{"formula": "silicon monosulfide", "sg": "#15", "xc": "r2SCAN+rVV10", "shear modulus [GPa]": 26, "Young's modulus [GPa]": 63}